DFT results

Fm-3m Ar(100) on Fm-3m PrN(100), fit 2 by r2SCAN+rVV10 with HSE06 band edges (remark: 4f levels left out) -> barrier height for holes going from Ar to PrN -7.99 eV, barrier height for electrons going from PrN to Ar 2.01 eV
P-3m1 Ag2BaS2(10-11) on P-3m1 Mg3Sb2(01-11), fit 2 by r2SCAN+rVV10 with HSE06 band edges -> barrier height for holes going from Ag2BaS2 to Mg3Sb2 -1.20 eV, barrier height for electrons going from Mg3Sb2 to Ag2BaS2 0.264 eV
AlGaN2(100) [wurtzite (11-20)]/MgNb2O6(100) stack by r2SCAN+rVV10 with HSE06 band edges -> barrier height for holes going from AlGaN2 to MgNb2O6 2.79 eV, barrier height for electrons going from MgNb2O6 to AlGaN2 1.99 eV
Pnma Ca2Sn(001) on P42/nmc ZrO2(001) by r2SCAN+rVV10 with HSE06 band edges -> barrier height for holes going from Ca2Sn to ZrO2 5.11 eV, barrier height for electrons going from ZrO2 to Ca2Sn -0.205 eV
C2/m Al2O3(100) on I41/a BaWO4(001) by r2SCAN+rVV10 with HSE06 band edges -> barrier height for holes going from Al2O3 to BaWO4 0.770 eV, barrier height for electrons going from BaWO4 to Al2O3 1.19 eV
KMnF3(110)/GaSb(110) stack, fit 2 by r2SCAN+rVV10 with HSE06 band edges -> barrier height for holes going from KMnF3 to GaSb -3.09 eV, barrier height for electrons going from GaSb to KMnF3 1.37 eV
Ca3SiO(001)/MnF2(100) stack by r2SCAN+rVV10 with HSE06 band edges -> barrier height for holes going from Ca3SiO to MnF2 3.13 eV, barrier height for electrons going from MnF2 to Ca3SiO -1.13 eV
Ge2Sb2Te5(0001)/Au2O3(110) stack by r2SCAN+rVV10 with HSE06 band edges -> barrier height for holes going from Ge2Sb2Te5 to Au2O3 1.14 eV, barrier height for electrons going from Au2O3 to Ge2Sb2Te5 -1.03 eV
Ar(111)/InSe(0001) [P6_3/mmc] stack by r2SCAN+rVV10 with HSE06 band edges -> barrier height for holes going from Ar to InSe -5.26 eV, barrier height for electrons going from InSe to Ar 4.03 eV
PrBr3(10-10)/Si(111) stack by r2SCAN+rVV10 with HSE06 band edges (remark: 4f levels left out) -> barrier height for holes going from PrBr3 to Si -2.47 eV, barrier height for electrons going from Si to PrBr3 0.721 eV
Bi2Te3(0001)/MgB4(100) stack by r2SCAN+rVV10 with HSE06 band edges -> barrier height for holes going from Bi2Te3 to MgB4 -1.90 eV, barrier height for electrons going from MgB4 to Bi2Te3 -2.32 eV
Pnma Sr2Si(001) on Fm-3m RbF(100) by r2SCAN+rVV10 with HSE06 band edges -> barrier height for holes going from Sr2Si to RbF 7.01 eV, barrier height for electrons going from RbF to Sr2Si 0.0617 eV
R32 Ga7Te10(01-12) on F-43m CdSe(110) by r2SCAN+rVV10 with HSE06 band edges -> barrier height for holes going from Ga7Te10 to CdSe 0.763 eV, barrier height for electrons going from CdSe to Ga7Te10 0.860 eV
Ba2HfS4(110)/tetragonal GeO2(110) stack by r2SCAN+rVV10 with HSE06 band edges -> barrier height for holes going from Ba2HfS4 to GeO2 1.72 eV, barrier height for electrons going from GeO2 to Ba2HfS4 -0.405 eV
InP(110)/Ba4Ta2O9(10-10) stack by r2SCAN+rVV10 with HSE06 band edges -> barrier height for holes going from InP to Ba4Ta2O9 1.08 eV, barrier height for electrons going from Ba4Ta2O9 to InP -3.13 eV
I-42d CdSnAs2(100) on Fd-3m ZnGa2O4(100) by r2SCAN+rVV10 with HSE06 band edges -> barrier height for holes going from CdSnAs2 to ZnGa2O4 3.18 eV, barrier height for electrons going from ZnGa2O4 to CdSnAs2 -1.05 eV